DFT results

Q: What does DFT (r2SCAN) give for CdN12Zn [No. 1] (remark: doubtful: the cell and its end members may not have kept one structure)?
A: The energy of mixing from ZnN6 and CdN6 in the C2 structure is 6.097 meV/atom.

Q: What does PET-OMAD-S (machine-learned potential) give for TiPdAu [I4mm] (-1.5% biaxial strain in the (110) plane, other dimensions held)?
A: The energy relative to the unstrained cell is 9.748 meV/atom and the mean in-plane stress, positive in tension is -7.011 GPa.

Q: What does DFT-PBEsol give for MgSe2Sr [No. 160]?
A: The volume is 25 Å³ per atom.

Q: What does PET-OMAD-S (machine-learned potential) give for AgAuBaS2 [No. 67] (remark: without LO-TO splitting)?
A: The top optical phonon is 337 cm⁻¹.

Task: estimate the DFT-PBEsol result for YPt3P [P4mm] (-2% biaxial strain in the (001) plane) (remark: without LO-TO splitting).
Answer: top optical phonon 457 cm⁻¹

Task: estimate the hybrid DFT (HSE06) result for HfPtRhSi [No. 119].
Answer: energy of formation -1.0 eV per atom

Task: estimate the optB88-vdW result for Cl6CsInNa2 [No. 146].
Answer: calculated band gap 3.5 eV

Q: What does DFT (r2SCAN) give for As7BGa6 [No. 160]?
A: The volume is 21 Å³ per atom.

Q: What does DFT-PBEsol give for InGaPAs [Pm]?
A: The calculated band gap is 0.3 eV.

Q: What does AM05 give for AgLi2NaO4Zr [No. 8] (remark: doubtful: it includes the strain energy of another functional's geometry)?
A: The energy of mixing from Na2Li2ZrO4 and Ag2Li2ZrO4 in the C2/m structure is 2.864 meV/atom.

Q: What does DFT-PBEsol give for Ga5P3Sb2 [No. 119]?
A: The hole mass (harmonic mean over directions) is 0.110 m_e, the shear modulus (Hill average) is 41.13 GPa, the Young's modulus (Hill average) is 102.9 GPa, the elastic constant C11 is 133.1 GPa and the elastic constant C12 is 24.86 GPa.

Q: What does PET-MAD-S 1.6 (machine-learned potential) give for BiGa2Rh4SbV4 [No. 82] (on the lattice of Nb4Rh4Ga2BiSb) (remark: without LO-TO splitting)?
A: The top optical phonon is 237 cm⁻¹.

Task: estimate the hybrid DFT (HSE06) result for GaAlSSe2 [Cc] (-4.5% biaxial strain in the (001) plane).
Answer: lattice constant a 6.326 Å, lattice constant b 11.16 Å, lattice constant c 6.718 Å, density 4.213 g/cm³, mean distance to the nearest neighbour 2.268 Å and shortest distance from Al to its first shell of neighbours 2.174 Å

Task: estimate the hybrid DFT (HSE06) result for MgBe4S2Se3 [Imm2] (on the lattice of CdBe4S2Se3).
Answer: calculated smallest direct gap 3.565 eV

Q: What does DFT-PBEsol give for AlN4Sc2Y [No. 156]?
A: The bulk modulus is 143 GPa.

Task: estimate the hybrid DFT (HSE06) result for AgSiZn5 [No. 123].
Answer: bulk modulus 77 GPa